Calculated properties

crystal	symmetry	theory	bulk modulus B_0 [GPa]
TiVGeC	P63mc	DFT-r2SCAN	178
TaSc₂NaC₂	P6₃/mmc	DFT-r2SCAN	72
AuRb₃Si₄	Pmmn	r2SCAN+rVV10	25
CsInBiSb	Pc	r2SCAN+rVV10	20
In₂Zn₂S₅	R3m	r2SCAN+rVV10	62
VNb₇Ti₂	P4mm	DFT-PBE	152
EuPd2Si2	I4/mmm	DFT-r2SCAN	115
VBeSi	Pnma	DFT-r2SCAN	171